LDA predicts that single layer Pb$_{2}$SSe of SnS type (upper: Pb and S, lower: Pb and Se) (energy-minimized from a polar starting model) (remark: not checked against measurements; it has no polar well) has an a$_{armchair}$ of 4.213 angstrom, a lattice period along the zigzag axis of 4.213 angstrom, a vertical centre-to-centre distance between the highest and lowest atoms of 2.77 angstrom, a cation off-centering along the armchair direction of 0.000 angstrom and a vacuum-to-vacuum electrostatic potential step (top minus bottom) of 0.079 V.
r²SCAN+rVV10 predicts that a monolayer of SnS-type SiGeTe$_{2}$ whose upper sublayer holds Si and Te and whose lower sublayer holds Ge and Te (energy-minimized from a polar starting model) (remark: not checked against measurements; another form is lower than the polar one) has an a$_{armchair}$ of 4.389 angstrom, a lattice period along the zigzag axis of 4.122 angstrom, a vertical centre-to-centre distance between the highest and lowest atoms of 2.89 angstrom, a cation off-centering along the armchair direction of 0.355 angstrom and a vacuum-to-vacuum electrostatic potential step (top minus bottom) of -0.188 V.